Formula  Space group  Case  Functional  Remark  Result
Mg3CdZn4S8  Cm, No. 8  neutral Cu at an interstitial site (Cu_i), 32-atom cell, from the pure elements  r2SCAN  -  defect formation energy 2.80 eV
Ni5As(1 1 0) surface  C2/m, No. 12  4.1 Å film  LDA  doubtful: it includes the strain energy of another functional's geometry  specific surface energy 2.14 J m⁻²
HfIr5Al4  P4/mmm, No. 123  Ir-site Ag (Ag_Ir) (13-fold site), 1 in 20  HSEsol  -  DOS within ~0.4 eV of EF 0.148 states/eV per atom
K2CuIrH6  P-3m1  neutral Cu vacancy, 60-atom cell  DD-PBE0  -  computed width of the largest electronic gap close to EF 2.618 eV; cell spin magnetic moment 1 μ_B; max. atomic spin moment ms 0.604 μ_B
Zr2NbTi3Ge2Si  Amm2, No. 38  -  PET-MAD-S 1.6 (machine-learned potential)  -  Voigt–Reuss–Hill shear modulus 72.56 GPa; Hill Young's modulus EH 182.5 GPa; frequency of the highest optical mode at Γ in the computed cell 432.3 cm⁻¹; excess enthalpy over a mechanical mixture of P-62m Zr3Ti3Ge2Si and P-62m Nb3Ti3Ge2Si 5.407 meV atom⁻¹; Poisson's ratio (Voigt–Reuss–Hill average) 0.258; aggregate compressional wave velocity VP 5.954 km/s
Ti2TaMo3  P4mm, No. 99  -  PET-OMAD-S (machine-learned potential)  -  stiffness matrix element C44 30.85 GPa; Poisson's ratio (Voigt–Reuss–Hill average) 0.382; aggregate compressional wave velocity VP 4.828 km/s; aggregate shear-wave velocity VS 2.107 km/s; θD from elastic constants 282.4 K
chalcopyrite copper indium telluride  -  In-site Lu (Lu_In), 1 in 8  r2SCAN  doubtful  substitution energy E_sub -1.62 eV
Nb5Mo4(1 0 1) surface  I4/mmm, No. 139  12.1 Å film  PBEsol  -  workfunction 3.88 eV
BaAuSn3  I4mm, No. 107  Au-site Cd (Cd_Au), 1 in 5  r²SCAN+SOC  -  DOS within ~0.4 eV of EF 0.301 states/eV per atom
CSi3  P-4m2, No. 115  -  r2SCAN  -  volume per atom 14.7 Å^3/atom
Cd4Zn6Te3SSe6  Pm  -  N12  -  volume per atom 26.1 Å^3/atom
NaLiZnSe2(1 1 0) surface  C2/m, No. 12  15.2 Å film  HSE06  -  computed band-gap energy 2.77 eV